First-principles data

[HSE06 hybrid DFT] zinc-blende GaAs (space group F-43m), Sn on Ga's site next to a vacancy of Ga, charge 0, spin 1, about Cs symmetry, nucleus: As with 4 Ga at 2.45 to 2.48 Å, 6.84 Å from the atom with the most spin, mean of 2 alike (remark: probably depends on the cell's size; the isotropic part lacks core polarization; in a test radical the isotropic part was over 25% off the all-electron value): ⁷⁵As isotropic hfcc = 6.43 MHz, ⁷⁵As anisotropic hyperfine constant b (A∥ = a + 2b) = 8.72 MHz